We ran r2SCAN+rVV10//rev-vdW-DF2 on CCHNH on the Co/Si-terminated (110) surface of CoSi2 (remark: the same calculation in rev-vdW-DF2 missed its lab check) and found that its formation energy E_f with respect to gaseous CH4, NH3 and H2 is 2.68 eV.
We ran HISS on a Si vacancy near the interface of HfO2/SiO2 on Si(001) (1.7 Å into the Si from interface 1, the upper (001) face of Si against SiO2, at a site bonded to 4 Si, Fermi level at the VBM of Si, against Si) (remark: one site in one model; includes a wider rearrangement of the stack; not checked against measurements) and found that its formation energy, charge state 0 is 3.95 eV and its formation energy, charge state -1 is 4.78 eV.